DFT results

| Crystal | Symmetry | Case | Theory | Remark | Result |
|---|---|---|---|---|---|
| monoclinic hafnium oxide | P2₁/c | complex formed by S replacing O and an interstitial H atom, on O bonded to 3 Hf at 2.08 Å on average, magnetization 1 μB per cell at charge +2 and 0 μB per cell at charge +1 | HISS | it has rearranged away from the named sites; one charge is never the lowest (negative U); this method missed its lab check | (2+/+) CTL above the VBM 1.83 eV; (2+/+) CTL below the CBM 4.74 eV |
| Al(C₂H₅)₂Cl* → Al(C₂H₅)₂* + Cl* on the Al-terminated NiAl(100) surface | - | - | optB88-vdW//rev-vdW-DF2 | this method puts whole depositions too far uphill | Δ_rE for separately adsorbed species -0.21 eV |